Calculations on the complex formed by N at an interstitial site and a F substitutional on O in monoclinic HfO2 (P2_1/c) (ground-state configuration in each charge state) with HSE06 (remark: not checked against measurements) yield a ΔEf (q = 0) at a hydrostatic volume change ΔV/V0 = -1.5% of 129 meV, a ΔEf (q = 0) at a hydrostatic volume change ΔV/V0 = +1.5% of -112 meV, an E_form(ε_biax = -2%) − E_form(ε_biax = 0), (001) plane, q = 0 of 46 meV, an E_form(ε_biax = +2%) − E_form(ε_biax = 0), (001) plane, q = 0 of -48 meV, a ΔEf (q = 0) at -1% strain under uniaxial stress along [100] of 38 meV and a ΔEf (q = 0) at +1% strain under uniaxial stress along [100] of -34 meV.

With HSE06, we obtain for a Mn substitutional on Si in 3C-SiC (ground-state configuration in each charge state) (remark: not checked against measurements) a ΔEf (q = 0) at a hydrostatic volume change ΔV/V0 = -1.5% of 65 meV, a ΔEf (q = 0) at a hydrostatic volume change ΔV/V0 = +1.5% of -66 meV, an E_f(ε) − E_f(0) for charge state q = 0, biaxial strain ε = -2% in the (001) plane, most favorable orientation of -76 meV, an E_f(ε) − E_f(0) for charge state q = 0, biaxial strain ε = +2% in the (001) plane, most favorable orientation of -214 meV, a formation energy at -1% strain under [110] uniaxial stress relative to the unstrained crystal, charge state 0, energetically most favourable orientation of -17 meV and a formation energy at +1% strain under [110] uniaxial stress relative to the unstrained crystal, charge state 0, energetically most favourable orientation of -79 meV.

Calculations on a vacancy of N next to interstitial H in wurtzite AlN (P63mc) (in its lowest form at each charge) with HSE06 (remark: not checked against measurements) yield a ΔEf (q = -1, EF = E_VBM) at a hydrostatic volume change ΔV/V0 = -1.5% of 49 meV, a ΔEf (q = -1, EF = E_VBM) at a hydrostatic volume change ΔV/V0 = +1.5% of -57 meV, a formation energy at -2% (001) biaxial strain relative to the unstrained crystal, charge state -1, Fermi level at the valence band maximum of 65 meV, a formation energy at +2% (001) biaxial strain relative to the unstrained crystal, charge state -1, Fermi level at the valence band maximum of -248 meV, a ΔE_form (-1% strain, uniaxial stress ∥ [100], q = -1, EF at VBM, most stable orientation) of 4 meV and a ΔE_form (+1% strain, uniaxial stress ∥ [100], q = -1, EF at VBM, most stable orientation) of -60 meV.

Calculations on a substitutional Ag atom in Si (ground-state configuration in each charge state) with HSE06 (remark: the spin is unsure) yield a ΔEf (q = -1, EF = E_VBM) at a hydrostatic volume change ΔV/V0 = -1.5% of 30 meV, a ΔEf (q = -1, EF = E_VBM) at a hydrostatic volume change ΔV/V0 = +1.5% of -33 meV, an E_f(ε) − E_f(0) for charge state q = -1 with EF at the VBM, biaxial strain ε = -2% in the (001) plane, most favorable orientation of -230 meV, an E_f(ε) − E_f(0) for charge state q = -1 with EF at the VBM, biaxial strain ε = +2% in the (001) plane, most favorable orientation of -527 meV, a ΔE_form (-1% strain, uniaxial stress ∥ [110], q = -1, EF at VBM, most stable orientation) of -119 meV and a ΔE_form (+1% strain, uniaxial stress ∥ [110], q = -1, EF at VBM, most stable orientation) of -124 meV.

With HSE06, we obtain for a Pt substitutional on Mg in MgO (ground-state configuration in each charge state) (remark: the supercell may bias an open shell's anisotropy; not checked against measurements) a ΔEf (q = 0) at a hydrostatic volume change ΔV/V0 = -1.5% of 118 meV, a ΔEf (q = 0) at a hydrostatic volume change ΔV/V0 = +1.5% of -112 meV, an E_f(ε) − E_f(0) for charge state q = 0, biaxial strain ε = -2% in the (001) plane, most favorable orientation of 234 meV, an E_f(ε) − E_f(0) for charge state q = 0, biaxial strain ε = +2% in the (001) plane, most favorable orientation of -190 meV, a formation energy at -1% strain under [110] uniaxial stress relative to the unstrained crystal, charge state 0, energetically most favourable orientation of 49 meV and a formation energy at +1% strain under [110] uniaxial stress relative to the unstrained crystal, charge state 0, energetically most favourable orientation of -50 meV.

With HSE06, we obtain for Zr on Ga's site in wurtzite GaN (P63mc) (in its lowest form at each charge) (remark: not checked against measurements) a ΔEf (q = +1, EF = E_VBM) at a hydrostatic volume change ΔV/V0 = -1.5% of 145 meV, a ΔEf (q = +1, EF = E_VBM) at a hydrostatic volume change ΔV/V0 = +1.5% of -139 meV, a formation energy at -2% (001) biaxial strain relative to the unstrained crystal, charge state +1, Fermi level at the valence band maximum of 421 meV, a formation energy at +2% (001) biaxial strain relative to the unstrained crystal, charge state +1, Fermi level at the valence band maximum of -289 meV, a ΔE^f (q = +1, EF = Ev, σ ∥ [100], ε = -1%) of 108 meV and a ΔE^f (q = +1, EF = Ev, σ ∥ [100], ε = +1%) of -38 meV.

Calculations on a Ti substitutional on La in hexagonal La2O3 (ground-state configuration in each charge state) with HSE06 (remark: the supercell may bias an open shell's anisotropy; not checked against measurements) yield a ΔEf (q = +2, EF = E_VBM) at a hydrostatic volume change ΔV/V0 = -1.5% of 22 meV, a ΔEf (q = +2, EF = E_VBM) at a hydrostatic volume change ΔV/V0 = +1.5% of -38 meV, a formation energy at -2% (001) biaxial strain relative to the unstrained crystal, charge state +2, Fermi level at the valence band maximum of -236 meV, a formation energy at +2% (001) biaxial strain relative to the unstrained crystal, charge state +2, Fermi level at the valence band maximum of 314 meV, a ΔE_form (-1% strain, uniaxial stress ∥ [100], q = +2, EF at VBM, most stable orientation) of 30 meV and a ΔE_form (+1% strain, uniaxial stress ∥ [100], q = +2, EF at VBM, most stable orientation) of 18 meV.

With GGA-PBEsol, we obtain for Cu on the Al site in theta-CuAl2 (remark: not checked against measurements) a change in defect formation energy at -1.5% volumetric strain under hydrostatic deformation of -48 meV, a change in defect formation energy at +1.5% volumetric strain under hydrostatic deformation of 45 meV, a strain-induced change in formation energy, (001) biaxial strain of -2% of -36 meV, a strain-induced change in formation energy, (001) biaxial strain of +2% of -14 meV, a strain-induced shift in formation energy, uniaxial stress along [100], ε = -1% of -4 meV and a strain-induced shift in formation energy, uniaxial stress along [100], ε = +1% of -1 meV.

Calculations on a Si substitutional on Hf in ordered Hf0.5Zr0.5O2 (Pc) (ordered alloy, lowest-energy configuration for each charge state) with HSE06 (remark: the supercell may bias an open shell's anisotropy; not checked against measurements) yield a ΔEf (q = -1, EF = E_VBM) at a hydrostatic volume change ΔV/V0 = -1.5% of 60 meV, a ΔEf (q = -1, EF = E_VBM) at a hydrostatic volume change ΔV/V0 = +1.5% of -69 meV, a formation energy at -2% (001) biaxial strain relative to the unstrained crystal, charge state -1, Fermi level at the valence band maximum of 55 meV, a formation energy at +2% (001) biaxial strain relative to the unstrained crystal, charge state -1, Fermi level at the valence band maximum of -175 meV, a ΔE^f (q = -1, EF = Ev, σ ∥ [100], ε = -1%) of -4 meV and a ΔE^f (q = -1, EF = Ev, σ ∥ [100], ε = +1%) of -4 meV.

With HSE06, we obtain for Si on Ge's site next to a vacancy of Ge in rutile GeO2 (P42/mnm) (in its lowest form at each charge) (remark: the supercell may bias an open shell's anisotropy; not checked against measurements) a ΔEf (q = -2, EF = E_VBM) at a hydrostatic volume change ΔV/V0 = -1.5% of 51 meV, a ΔEf (q = -2, EF = E_VBM) at a hydrostatic volume change ΔV/V0 = +1.5% of -72 meV, a formation energy at -2% (001) biaxial strain relative to the unstrained crystal, charge state -2, Fermi level at the valence band maximum of 266 meV, a formation energy at +2% (001) biaxial strain relative to the unstrained crystal, charge state -2, Fermi level at the valence band maximum of -357 meV, a ΔE_form (-1% strain, uniaxial stress ∥ [100], q = -2, EF at VBM, most stable orientation) of 32 meV and a ΔE_form (+1% strain, uniaxial stress ∥ [100], q = -2, EF at VBM, most stable orientation) of -54 meV.

With GGA-PBEsol, we obtain for a substitutional Al atom in Rh (remark: this method missed its lab check) a change in defect formation energy at -1.5% volumetric strain under hydrostatic deformation of -2 meV, a change in defect formation energy at +1.5% volumetric strain under hydrostatic deformation of -2 meV, a strain-induced change in formation energy, (111) biaxial strain of -2% of -24 meV, a strain-induced change in formation energy, (111) biaxial strain of +2% of -22 meV, a strain-induced shift in formation energy, uniaxial stress along [100], ε = -1% of -3 meV and a strain-induced shift in formation energy, uniaxial stress along [100], ε = +1% of -3 meV.

Calculations on Cu at an interstitial site in alpha-Al2O3 (R-3c) (ground-state configuration in each charge state) with HSE06 (remark: not checked against measurements) yield a ΔEf (q = +1, EF = E_VBM) at a hydrostatic volume change ΔV/V0 = -1.5% of 265 meV, a ΔEf (q = +1, EF = E_VBM) at a hydrostatic volume change ΔV/V0 = +1.5% of -255 meV, a formation energy at -2% (001) biaxial strain relative to the unstrained crystal, charge state +1, Fermi level at the valence band maximum of 407 meV, a formation energy at +2% (001) biaxial strain relative to the unstrained crystal, charge state +1, Fermi level at the valence band maximum of -167 meV, a ΔE_form (-1% strain, uniaxial stress ∥ [100], q = +1, EF at VBM, most stable orientation) of 71 meV and a ΔE_form (+1% strain, uniaxial stress ∥ [100], q = +1, EF at VBM, most stable orientation) of -30 meV.

With HSE06, we obtain for the complex formed by a Sn substitutional on In and a Li substitutional on Zn in InGaZnO4 (P2/m) (cation-ordered cell, minimum-energy defect configuration for every charge state) (remark: the pair may not be bound; the supercell may bias an open shell's anisotropy; not checked against measurements) a ΔEf (q = +2, EF = E_VBM) at a hydrostatic volume change ΔV/V0 = -1.5% of 55 meV, a ΔEf (q = +2, EF = E_VBM) at a hydrostatic volume change ΔV/V0 = +1.5% of -64 meV, a formation energy at -2% (001) biaxial strain relative to the unstrained crystal, charge state +2, Fermi level at the valence band maximum of -272 meV, a formation energy at +2% (001) biaxial strain relative to the unstrained crystal, charge state +2, Fermi level at the valence band maximum of 317 meV, a ΔE^f (q = +2, EF = Ev, σ ∥ [100], ε = -1%) of -27 meV and a ΔE^f (q = +2, EF = Ev, σ ∥ [100], ε = +1%) of 27 meV.

Calculations on B on Ge's site in zinc-blende SiGe (F-43m) (an ordered alloy, in its lowest form at each charge) with HSE06 (remark: not checked against measurements) yield a ΔEf (q = -1, EF = E_VBM) at a hydrostatic volume change ΔV/V0 = -1.5% of -183 meV, a ΔEf (q = -1, EF = E_VBM) at a hydrostatic volume change ΔV/V0 = +1.5% of 174 meV, a formation energy at -2% (001) biaxial strain relative to the unstrained crystal, charge state -1, Fermi level at the valence band maximum of -416 meV, a formation energy at +2% (001) biaxial strain relative to the unstrained crystal, charge state -1, Fermi level at the valence band maximum of 124 meV, a ΔE^f (q = -1, EF = Ev, σ ∥ [110], ε = -1%) of -146 meV and a ΔE^f (q = -1, EF = Ev, σ ∥ [110], ε = +1%) of 32 meV.

With HSE06, we obtain for a Ge substitutional on Si in alpha-quartz SiO2 (ground-state configuration in each charge state) (remark: not checked against measurements) a ΔEf (q = 0) at a hydrostatic volume change ΔV/V0 = -1.5% of 5 meV, a ΔEf (q = 0) at a hydrostatic volume change ΔV/V0 = +1.5% of -3 meV, an E_form(ε_biax = -2%) − E_form(ε_biax = 0), (001) plane, q = 0 of 12 meV, an E_form(ε_biax = +2%) − E_form(ε_biax = 0), (001) plane, q = 0 of -4 meV, a formation energy at -1% strain under [100] uniaxial stress relative to the unstrained crystal, charge state 0, energetically most favourable orientation of -3 meV and a formation energy at +1% strain under [100] uniaxial stress relative to the unstrained crystal, charge state 0, energetically most favourable orientation of -5 meV.

Calculations on B on Si's site next to P on Si's site in β-Si3N4 (P63/m) (in its lowest form at each charge) with HSE06 (remark: the supercell may bias an open shell's anisotropy; not checked against measurements) yield a ΔEf (q = +1, EF = E_VBM) at a hydrostatic volume change ΔV/V0 = -1.5% of -241 meV, a ΔEf (q = +1, EF = E_VBM) at a hydrostatic volume change ΔV/V0 = +1.5% of 230 meV, a formation energy at -2% (001) biaxial strain relative to the unstrained crystal, charge state +1, Fermi level at the valence band maximum of -381 meV, a ΔE_form (-1% strain, uniaxial stress ∥ [100], q = +1, EF at VBM, most stable orientation) of -58 meV and a ΔE_form (+1% strain, uniaxial stress ∥ [100], q = +1, EF at VBM, most stable orientation) of 43 meV.

Calculations on a Fe substitutional on Ti in anatase TiO2 (ground-state configuration in each charge state) with HSE06 (remark: the supercell may bias an open shell's anisotropy; a charge isn't stable at this strain; not checked against measurements) yield a ΔEf (q = -2, EF = E_VBM) at a hydrostatic volume change ΔV/V0 = -1.5% of 99 meV.

Calculations on the complex formed by a F substitutional on O and a Cu substitutional on Zn in ZnO (ground-state configuration in each charge state) with HSE06 (remark: not checked against measurements) yield a ΔEf (q = +1, EF = E_VBM) at a hydrostatic volume change ΔV/V0 = -1.5% of 77 meV, a ΔEf (q = +1, EF = E_VBM) at a hydrostatic volume change ΔV/V0 = +1.5% of -78 meV, a formation energy at -2% (001) biaxial strain relative to the unstrained crystal, charge state +1, Fermi level at the valence band maximum of 205 meV, a formation energy at +2% (001) biaxial strain relative to the unstrained crystal, charge state +1, Fermi level at the valence band maximum of -232 meV, a ΔE_form (-1% strain, uniaxial stress ∥ [100], q = +1, EF at VBM, most stable orientation) of 42 meV and a ΔE_form (+1% strain, uniaxial stress ∥ [100], q = +1, EF at VBM, most stable orientation) of -25 meV.

Calculations on a Ti substitutional on Zr in monoclinic ZrO2 (P2_1/c) (ground-state configuration in each charge state) with HSE06 (remark: not checked against measurements) yield a ΔEf (q = 0) at a hydrostatic volume change ΔV/V0 = -1.5% of -101 meV, a ΔEf (q = 0) at a hydrostatic volume change ΔV/V0 = +1.5% of 96 meV, an E_form(ε_biax = -2%) − E_form(ε_biax = 0), (001) plane, q = 0 of -254 meV, an E_form(ε_biax = +2%) − E_form(ε_biax = 0), (001) plane, q = 0 of 184 meV, a ΔEf (q = 0) at -1% strain under uniaxial stress along [100] of -31 meV and a ΔEf (q = 0) at +1% strain under uniaxial stress along [100] of 33 meV.

With HSE06, we obtain for the complex formed by a C interstitial and a substitutional N atom in diamond (C) (ground-state configuration in each charge state) a ΔEf (q = +1, EF = E_VBM) at a hydrostatic volume change ΔV/V0 = -1.5% of 430 meV, a ΔEf (q = +1, EF = E_VBM) at a hydrostatic volume change ΔV/V0 = +1.5% of -418 meV, an E_f(ε) − E_f(0) for charge state q = +1 with EF at the VBM, biaxial strain ε = -2% in the (001) plane, most favorable orientation of 457 meV, an E_f(ε) − E_f(0) for charge state q = +1 with EF at the VBM, biaxial strain ε = +2% in the (001) plane, most favorable orientation of -1240 meV, a ΔE_form (-1% strain, uniaxial stress ∥ [110], q = +1, EF at VBM, most stable orientation) of 112 meV and a ΔE_form (+1% strain, uniaxial stress ∥ [110], q = +1, EF at VBM, most stable orientation) of -310 meV.

With HSE06, we obtain for As on Ga's site in zinc-blende GaAs (F-43m) (in its lowest form at each charge) a ΔEf (q = +1, EF = E_VBM) at a hydrostatic volume change ΔV/V0 = -1.5% of 55 meV, a ΔEf (q = +1, EF = E_VBM) at a hydrostatic volume change ΔV/V0 = +1.5% of -53 meV, a formation energy at -2% (001) biaxial strain relative to the unstrained crystal, charge state +1, Fermi level at the valence band maximum of 155 meV, a formation energy at +2% (001) biaxial strain relative to the unstrained crystal, charge state +1, Fermi level at the valence band maximum of 48 meV, a ΔE^f (q = +1, EF = Ev, σ ∥ [110], ε = -1%) of 75 meV and a ΔE^f (q = +1, EF = Ev, σ ∥ [110], ε = +1%) of 8 meV.

With HSE06, we obtain for the complex formed by H at an interstitial site and H at an interstitial site in InP (ground-state configuration in each charge state) (remark: the pair may not be bound) a ΔEf (q = +2, EF = E_VBM) at a hydrostatic volume change ΔV/V0 = -1.5% of 192 meV, a ΔEf (q = +2, EF = E_VBM) at a hydrostatic volume change ΔV/V0 = +1.5% of -189 meV, an E_f(ε) − E_f(0) for charge state q = +2 with EF at the VBM, biaxial strain ε = -2% in the (001) plane, most favorable orientation of 312 meV, an E_f(ε) − E_f(0) for charge state q = +2 with EF at the VBM, biaxial strain ε = +2% in the (001) plane, most favorable orientation of -25 meV, a ΔE_form (-1% strain, uniaxial stress ∥ [110], q = +2, EF at VBM, most stable orientation) of 140 meV and a ΔE_form (+1% strain, uniaxial stress ∥ [110], q = +2, EF at VBM, most stable orientation) of -29 meV.